| formula | symmetry | case | theory | result |
|---|---|---|---|---|
| monoclinic AgCNS | - | at a pressure of 4 GPa | PBEsol | maximum first-shell C–neighbour separation r_max 1.171 Å; ΔV/V -12.32 % |
| CN | Pnnm | -4.5% biaxial strain in the (010) plane | HSE06 | maximum first-shell C–neighbour separation r_max 1.589 Å; relative change in the (010) interplanar spacing 2.813 % |
| ordered Si1.5Ge0.5C3 | Cm, #8 | (100)-plane biaxial strain: +1.5% | HSE06 | maximum first-shell C–neighbour separation r_max 1.944 Å; relative change in the (100) interplanar spacing -0.591 % |
| CS2 | Cmce | at 3 GPa | HSE06+D3 | maximum first-shell C–neighbour separation r_max 1.539 Å; ΔV/V -27.22 % |
| W3VCN | Imm2 | +1.5% biaxial strain in the (010) plane | r2SCAN | maximum first-shell C–neighbour separation r_max 2.140 Å; relative change in the (010) interplanar spacing -0.575 % |
| Sn2Ge4SiC | Fmm2, #42 | - | r2SCAN | maximum first-shell C–neighbour separation r_max 2.230 Å |
| silicon carbide | Imm2, #44 | - | r2SCAN | maximum first-shell C–neighbour separation r_max 1.627 Å |
| GeSiC | Imm2, #44 | uniaxial [100] strain of +1.5% | r2SCAN | maximum first-shell C–neighbour separation r_max 2.045 Å; average strain perpendicular to the loading direction -0.260 % |
| C2INO | P-1, #2 | at a pressure of 8 GPa | HSE06+D3 | maximum first-shell C–neighbour separation r_max 1.200 Å; ΔV/V -34.76 % |
| GeNb3C3Sn | Pmm2, #25 | (001)-plane biaxial strain: +1% | r²SCAN+rVV10 | maximum first-shell C–neighbour separation r_max 2.180 Å; relative change in the (001) interplanar spacing -1.282 % |
| Ge5C | P2_1, #4 | uniaxial [010] strain of +1.5% | r2SCAN | maximum first-shell C–neighbour separation r_max 2.119 Å; average strain perpendicular to the loading direction -0.954 % |
| ordered Ge0.5Si4.5C | Pmm2, #25 | uniaxial [100] strain of +0.8% | r2SCAN | maximum first-shell C–neighbour separation r_max 2.070 Å; average strain perpendicular to the loading direction -0.194 % |
| Sr2CAs2ClBr | Cm, #8 | uniaxial [010] strain of -0.5% | HSE06 | maximum first-shell C–neighbour separation r_max 1.749 Å; average strain perpendicular to the loading direction 0.155 % |
| HfSiC2 | Pmc2_1, #26 | (001)-plane biaxial strain: -3.6% | HSE06 | maximum first-shell C–neighbour separation r_max 2.088 Å; relative change in the (001) interplanar spacing 5.120 % |
| PbSi3CGe3 | Pmm2, #25 | (100)-plane biaxial strain: +1.2% | r2SCAN | maximum first-shell C–neighbour separation r_max 1.910 Å; relative change in the (100) interplanar spacing -0.500 % |
| V3C2N | Immm, #71 | (001)-plane biaxial strain: +1% | r2SCAN | maximum first-shell C–neighbour separation r_max 2.081 Å; relative change in the (001) interplanar spacing -0.601 % |